Within LAK on r2SCAN geometries, an O atom (bonded to 1 In, 1 Ga and 1 Zn; to 2 In, 1 Ga and 1 Zn without the defect; 1.71 Å from the defect) at interstitial H (charge -1; as a hydroxyl; nearest metals Zn at 2.4 Å, Zn at 2.5 Å, Zn at 2.6 Å, In at 2.6 Å and Ga at 2.8 Å) in amorphous InGaZnO4 (remark: such values missed their lab check; a learned potential made the glass; it may ionize in a larger cell; metals trap two of the electrons, and in HSE06 such forms are almost never as stable as charge +1) is found to have a ¹⁷O quadrupolar coupling constant C_Q of 3.71 MHz.